Calculated properties

At the r2SCAN on r2SCAN+rVV10 geometries level, a Pca2_1 HfO2 (001) slab in vacuum (2 cation layers) (polar axis [001], adsorbed species: OH⁻ (positive face) and H⁺ (negative face), 1 each per 26 Å²) (remark: not checked against measurements; sensitive to the arrangement of H) shows a vacuum level on the side the polarization points toward minus that on the opposite side of 0.31 eV.
According to r2SCAN on r2SCAN+rVV10 geometries, a Pca2_1 ZrO2 (011) slab in vacuum (8 cation layers) (polarization along c, NH3 adsorbed on both sides, 3 per side per 38 Å² surface cell) (remark: not checked against measurements; it may have no barrier to the lower form; some molecules are loosely bound and turn easily; sensitive to the arrangement of H; only metastable) has a vacuum level on the side the polarization points toward minus that on the opposite side of -0.82 eV.
At the r2SCAN+rVV10 level, a free-standing (101) film of 8 cation layers cut from polar orthorhombic (Pca21) Hf0.5Zr0.5O2 (polar axis c, Hf and Zr in alternate planes, with 1 × (O replaced by N on the positive face and H⁺ added on the negative face) per 37 Å² cell) (remark: not checked against measurements; sensitive to the arrangement of H) shows a vacuum level on the side the polarization points toward minus that on the opposite side of 0.37 eV and an ionization potential change ΔI compared with the bare slab (bulk valence band top to vacuum level, both faces averaged) of -0.41 eV.